When NiW2Se4Cl2 (space group P-3m1, #164) (temperature: 300) is calculated with Boltzmann equation in r²SCAN+rVV10, the r2SCAN+vdW average phonon linewidth-to-frequency ratio at 300 K is 0.4 % and the relative coherence contribution to the lattice thermal conductivity at 300 K (BTE, r2SCAN) is 0.35 %.
We ran Boltzmann equation in r²SCAN+rVV10 on Cd4SiAs4 (space group P2_1, #4) (temperature: 300) and found that its r2SCAN+vdW average phonon linewidth-to-frequency ratio at 300 K is 11.5 %.
When CuCdMnPtO6 (space group Pmmm, #47) (temperature: 300) is calculated with Boltzmann equation in r²SCAN+rVV10, the r2SCAN+vdW average phonon linewidth-to-frequency ratio at 300 K is 1.0 %.
When TaNbSiTe4 (space group P2_1/c, #14) (temperature: 300) is calculated with Boltzmann equation in r²SCAN+rVV10, the r2SCAN+vdW average phonon linewidth-to-frequency ratio at 300 K is 0.6 % and the relative coherence contribution to the lattice thermal conductivity at 300 K (BTE, r2SCAN) is 2.00 %.